Al1 N3 Sc2 (P21/m, no. 11) by LDA (remark: doubtful: it includes the strain energy of another functional's geometry) => ΔHf -2.03 eV/atom
As1 Cd1 I1 Sr1 (R-3m, no. 166) by r²SCAN+rVV10 (remark: doubtful: it includes the strain energy of another functional's geometry) => ΔHf -1.29 eV/atom
Pd1 Pt7 Si4 (I-42m, no. 121) by mBEEF => ΔHf -0.82 eV/atom
Cl4 O1 Rb1 V1 (C2, no. 5) by WC (remark: doubtful: it includes the strain energy of another functional's geometry) => ΔHf -1.63 eV/atom
Bi1 S2 Sc1 (C2/c, no. 15) by SevenNet-0 (machine-learned potential) => ΔHf -1.29 eV/atom
Au2 Ba1 O2 Se2 Sn1 (C2, no. 5) by MACE-MPA-0 (machine-learned potential) (remark: doubtful: it relaxed to a cell whose proportions differ from the given one's by over 8%) => ΔHf -0.99 eV/atom
Ba2ZnSeO6 (Fm-3m) by r²SCAN => ΔHf -1.93 eV/atom
ordered Mg1.5Zn0.5CuSi (P3m1, no. 156) by r²SCAN => ΔHf -0.02 eV/atom
Os1 V2 (P-3m1, no. 164) by HSE => ΔHf -0.52 eV/atom
Fe1 Sc5 Se6 (P-31m, no. 162) by HSE (remark: not the ground state) => ΔHf -1.59 eV/atom
Mo1 Nb7 (P4/mmm, no. 123) by PET-OMat-S (machine-learned potential) => ΔHf -0.02 eV/atom
Ag1 La1 Si1 (I41md, no. 109) by MACE-MPA-0 (machine-learned potential) => ΔHf -0.54 eV/atom
La2AsTe (R-3m) by PET-OMat-S (machine-learned potential) => ΔHf -1.65 eV/atom
ordered Cs0.5Rb0.5AuIF2 (Cm, no. 8) by AM05 (remark: doubtful: it includes the strain energy of another functional's geometry) => ΔHf -1.39 eV/atom
K2TeBr3Cl3 (Cm) by MACE-MPA-0 (machine-learned potential) => ΔHf -1.30 eV/atom
Ga1 Ni1 Ta1 (F-43m, no. 216) by TPSS => ΔHf -0.29 eV/atom
Ag1 In3 (P4/mmm, no. 123) by PET-OMat-S (machine-learned potential) => ΔHf 0.00 eV/atom
GaVO4 (Cmcm) by MS-B86bl => ΔHf -1.99 eV/atom
C1 Si1 Ti2 (P4/mmm, no. 123) by GGA-PBEsol => ΔHf -0.27 eV/atom
Al1 La2 Pb1 (Amm2, no. 38) by HSE => ΔHf -0.66 eV/atom
NaGaS2 (P-3m1) by PET-MAD-S 1.6 (machine-learned potential) => ΔHf -1.03 eV/atom
half-Heusler LaPdBi by rSCAN (remark: doubtful: it includes the strain energy of another functional's geometry) => ΔHf -1.10 eV/atom
ordered Be2Ge0.5Sn0.5 (R-3m, no. 166) by SCAN (remark: doubtful: it includes the strain energy of another functional's geometry) => ΔHf 0.42 eV/atom
ordered Cs0.5K0.5GeF3 (Pm, no. 6) by PET-MAD-S 1.6 (machine-learned potential) => ΔHf -2.65 eV/atom
In1 S1 Tl1 (Cmcm, no. 63) by HSE => ΔHf -0.37 eV/atom
Li3 S1 Se3 Ta1 (R3m, no. 160) by LDA (remark: doubtful: it includes the strain energy of another functional's geometry) => ΔHf -1.01 eV/atom
LiPS (P21/m) by rVV10 => ΔHf -0.77 eV/atom
ordered Ba2AuAs0.5P0.5 (P2/m, no. 10) by r²SCAN+D3(BJ)-ATM => ΔHf -1.06 eV/atom
Al3 As1 Sb2 (P63mc, no. 186) by vdW-DF3-opt1 (remark: doubtful: it includes the strain energy of another functional's geometry) => ΔHf -0.25 eV/atom
HfMo3Se2Te6 (P3m1) by HSE (remark: doubtful: it includes the strain energy of another functional's geometry) => ΔHf -0.53 eV/atom
Pb5 S6 Sn1 (P-3m1, no. 164) by r²SCAN => ΔHf -0.64 eV/atom
Au1 Sc1 Se2 (R-3m, no. 166) by GGA-PBEsol => ΔHf -0.97 eV/atom